First-principles data

The (0 0 1) face of ZnSrO2 (space group Pnma, no. 62) (16.9 Å thick film) was studied in DFT-PBEsol, where its CBM depth below vacuum equals 3.4 eV.
Within revPBE, the (11-20) face of Ga4CaBaP4 (space group P-3m1, no. 164) (7.9 Å thick film) is found to have a CBM depth below vacuum of 2.7 eV.